crystal  case  method  remark  log10 of the probability of reaction per impinging gas molecule at 300 °C, provided the layer does not block it
reaction Ru(EtCp)(dmpd)* → Ru(cyclo[C(CHCH3)CHCHCHCH])(dmpd)* + H* on Ru(0001) precovered with 5.0 H per nm²  1.59 nm² cell, dmpd: 2,4-dimethylpentadienyl  harmonic transition-state theory on r2SCAN+rVV10//rev-vdW-DF2  the same calculation in rev-vdW-DF2 missed its lab check on clean surfaces' barriers; the search may have missed a lower arrangement of the layer; any barrier to entering the layer is left out; may be too fast, as any rise to the separated fragments isn't counted  0.0
HCOOH* → HCOO* + H* on Mo(110) already carrying 7.1 × 10¹⁴ F adatoms/cm²  surface cell area 1.12 nm²  harmonic transition-state theory on r2SCAN+rVV10//rev-vdW-DF2  the same calculation in rev-vdW-DF2 missed its lab check on clean surfaces' barriers; the layer rearranges into a higher form than its reference, and a lower one may exist; any barrier to entering the layer is left out; further bonds break past the saddle  0.0